{"compound": "ordered Hf₃Te₀.₅S₀.₅", "space_group": "I222, orthorhombic", "method": "HSE06", "formation energy [eV atom⁻¹]": -0.56}
{"compound": "CuBa₂N₂", "space_group": "I4/mmm, tetragonal", "system": "neutral interstitial O (Oᵢ), periodic cell with 25 atoms", "method": "LDA", "DOS within ~0.4 eV of EF [states/eV per atom]": 0.569}
{"compound": "delafossite CuScO₂", "space_group": "R-3m, rhombohedral", "system": "Nb atom occupying a Sc lattice site (Nb_{Sc}), on 1 of 7 sublattice sites", "method": "DD-PBE0", "remark": "doubtful", "total spin moment ms of the cell [Bohr magnetons]": 2, "largest local spin magnetic moment μ_spin [Bohr magnetons]": 1.331}
{"compound": "GaMo₂W", "space_group": "P4₂/mmc, tetragonal", "method": "vdW-DF2", "formation energy [eV atom⁻¹]": 0.04}
{"compound": "Al₅Rh₄Ta", "space_group": "P4/mmm, tetragonal", "system": "Co atom occupying an Al lattice site (Co_{Al}) (site 1 of 3), on 1 of 20 sublattice sites", "method": "r2SCAN", "lattice constant a [Å]": 2.954, "lattice parameter c [Å]": 15.87, "average bond length at the dopant site (8 nearest neighbors) [Å]": 2.586, "relative change in volume per atom [%]": -0.158}
{"compound": "Pt5Pd3", "space_group": "P4/mmm", "system": "(110) surface, 3.9 Å film", "method": "r2SCAN", "specific surface energy [J/m²]": 2.01}
{"compound": "YFBr₂", "system": "neutral F monovacancy (V_{F}) in a sheet, periodic cell with 36 atoms", "method": "HSE06", "computed width of the largest electronic gap close to EF [eV]": 3.560, "computed energy gap between occupied and unoccupied states [eV]": 1.392, "total spin moment ms of the cell [Bohr magnetons]": 1, "largest local spin magnetic moment μ_spin [Bohr magnetons]": 0.070}
{"compound": "TaNbPt4", "space_group": "Cmmm", "method": "optB88-vdW", "remark": "doubtful: it includes the strain energy of another functional's geometry", "energy of mixing ΔE_mix (reference states: TaPt₂ and NbPt₂, both in space group I4/mmm) [meV atom⁻¹]": 0.558}